Simulation summary

* Sr3CaHf4Sb8 (space group R-3m): PET-OMat-S (machine-learned potential) Debye temperature from elastic constants 207.8 K
* In2GaAs3 (space group Pm), neutral In vacancy defect (VIn) (site 2 of 4), 24-atom cell: GGA-PBEsol computed E_gap (HOMO-LUMO) 0.000 eV
* YFe2BSi (space group I4mm), neutral B vacancy, 25-atom cell, from the pure elements: GGA-PBEsol (remark: doubtful: it relaxed to a cell whose proportions differ from the given one's by over 8%) E_form 2.95 eV
* Hf4SbAsP2 (space group P-6m2), (11-20) surface, 5.6 Å film: rev-vdW-DF2 (remark: doubtful: it includes the strain energy of another functional's geometry) specific surface energy 1.83 J/m2